| formula | system | method | result |
|---|---|---|---|
| the first transition state in the aqueous cleavage of the Sn-O bond of Sn(OH)2F-OSn(OH)3 (a cluster model of SnO2) by H2O2 (keeping its O-O bond) | 3 further explicit waters, etchant at 1 mol/L, a path on which the metal first binds the new group; at this point: Sn-O forms | ωB97M-V/SMD//B3LYP-D4 | Sn-O Wiberg bond order (bond to the leaving group) 0.43; intrinsic atomic orbital charge on the central Sn 2.02 e; intrinsic atomic orbital charge on the leaving O -0.85 e; Sn-O Wiberg bond order (forming bond) 0.05 |
| first transition state in the aqueous cleavage of the Sn-O bond of Sn(OH)3-OSi(OH)3 (a cluster model of a silicate of Sn) by H3PO4 | 3 further explicit waters, etchant at 1 mol/L, a path on which the metal first binds the new group; at this point: Sn-O forms and H transfer | ωB97M-V/SMD//B3LYP-D4 | Sn-O Wiberg bond order (bond to the leaving group) 0.59; intrinsic atomic orbital charge on the central Sn 1.99 e; intrinsic atomic orbital charge on the leaving O -1.03 e; Sn-O Wiberg bond order (forming bond) 0.07 |
| first intermediate on the reaction path for Sn–O cleavage by HF2⁻(aq) in SnO2 modeled as the Sn(OH)3-OSn(OH)3 cluster | 2 further explicit waters, etchant at 1 mol/L, a path on which the metal first binds the new group; at this point: with the bond whole and a new group other than water on the metal | ωB97M-V/SMD//B3LYP-D4 | Sn-O Wiberg bond order (bond to the leaving group) 0.43; intrinsic atomic orbital charge on the central Sn 2.00 e; intrinsic atomic orbital charge on the leaving O -0.86 e; Sn-F Wiberg bond order (new bond) 0.46 |
| second transition state in the aqueous cleavage of the Sn-O bond of SnF3-OSi(OH)3 (a cluster model of a silicate of Sn) by F⁻ | 3 further explicit waters, etchant at 1 mol/L, a path on which the metal first binds the new group; at this point: H transfer | ωB97M-V/SMD//B3LYP-D4 | Sn-O Wiberg bond order (bond to the leaving group) 0.39; intrinsic atomic orbital charge on the central Sn 2.09 e; intrinsic atomic orbital charge on the leaving O -0.96 e |
| the second intermediate in the aqueous cleavage of the Sn-O bond of Sn(OH)3-OSn(OH)3 (a cluster model of SnO2) by H3PO4 | 1 further explicit water, etchant at 1 mol/L, a path on which the metal first binds the new group; at this point: with the bond whole and a new group other than water on the metal | ωB97M-V/SMD//B3LYP-D4 | Sn-O Wiberg bond order (bond to the leaving group) 0.36; intrinsic atomic orbital charge on the central Sn 2.02 e; intrinsic atomic orbital charge on the leaving O -0.84 e |